Formula & System & Functional & Remark & Result \\
\hline
cubic C(110) with a trigonal Ta2N(10-10) overlayer & - & r²SCAN+rVV10 & - & minimum interfacial distance 2.05 Å \\
cubic Rb2Te(111) with a cubic SrF2(111) overlayer & - & r²SCAN+rVV10 & - & work of interfacial separation 0.19 J m⁻²; minimum interfacial distance 2.79 Å; interface dipole 0.48 eV \\
Rh(001) on antifluorite-structured Li2O(111) & - & r²SCAN+rVV10 & - & equilibrium interfacial distance d0 1.97 Å \\
cubic Lu2O3(100) deposited on tetragonal Ca4P2O(001) & - & r²SCAN+rVV10 with HSE06 band edges & - & barrier height for holes going from Lu2O3 to Ca4P2O -3.70 eV; barrier height for electrons going from Ca4P2O to Lu2O3 -0.02 eV \\
boron impurity on the Si site at the C49 TiSi2(021)/Si(110) interface & 1.19×10¹⁴ cm⁻² & HSE06 hybrid DFT & an idealized interface; the same calculation in r2SCAN failed its lab check & barrier height for electrons (ΦB,n) 0.91 eV; SBH for holes 0.24 eV \\
hexagonal PbI2(0001) [4H polytype] with an orthorhombic NiGe(101) overlayer & - & r²SCAN+rVV10 & this method failed a lab check: work of separation & work of interfacial separation 0.62 J m⁻² \\
WB2/ZnO(000-1) contact & - & r2SCAN meta-GGA & - & specific interface energy γi 2.04 J m⁻² \\
orthorhombic GeS(001) deposited on monoclinic AlGa3N4(010) [wurtzite (11-20)] & - & r²SCAN+rVV10 with HSE06 band edges & - & barrier height for holes going from GeS to AlGa3N4 1.18 eV; barrier height for electrons going from AlGa3N4 to GeS -0.86 eV \\
monoclinic Li3TaO4(001) with a TiSi2(010) (Fddd) overlayer & - & r²SCAN+rVV10 & this method failed a lab check: work of separation & work of interfacial separation 1.03 J m⁻² \\
MoN on β-Ga2O3(010) & - & r²SCAN with HSE06 band edges & this method failed its lab check & n-type barrier height 0.09 eV; p-type barrier height 4.10 eV \\
InxAl1−xAs (x = 0.8125)/AlAs1−xSbx (x = 0.8125) interface, pseudomorphic on InAs(001) & - & HSE06+SOC & - & barrier height for electrons going from In0.8125Al0.1875As to AlAs0.1875Sb0.8125 1.056 eV; barrier height for holes going from In0.8125Al0.1875As to AlAs0.1875Sb0.8125 -0.173 eV; theoretical band gap Eg of In0.8125Al0.1875As 0.589 eV; theoretical band gap Eg of AlAs0.1875Sb0.8125 1.472 eV \\
C2/m Ni3Sn4(001) on P-4m2 AlInAs2(100) [zincblende (110)] & - & r²SCAN+rVV10 & - & minimum interfacial distance 2.42 Å; interface dipole -0.05 eV \\
Cr(110) on CaWO4(001) (scheelite structure) & - & r²SCAN+rVV10 & - & equilibrium interfacial distance d0 1.61 Å \\
hexagonal WS2(0001) deposited on cubic InP(111)B & - & r²SCAN+rVV10 with HSE06 band edges & - & barrier height for holes going from WS2 to InP -0.65 eV; barrier height for electrons going from InP to WS2 -0.53 eV \\
orthorhombic AlInN2(100) [wurtzite (11-20)] deposited on tetragonal Cu2HgGeS4(001) & - & r²SCAN+rVV10 with HSE06 band edges & - & barrier height for holes going from AlInN2 to Cu2HgGeS4 -0.30 eV; barrier height for electrons going from Cu2HgGeS4 to AlInN2 1.13 eV \\
InGaAs2(001) channel with an a-Al2O3 dielectric & - & r²SCAN with hybrid band edges & a learned potential made the glass; this method failed its lab check & VBO (barrier for holes) 3.65 eV; internal photoemission threshold 3.47 eV \\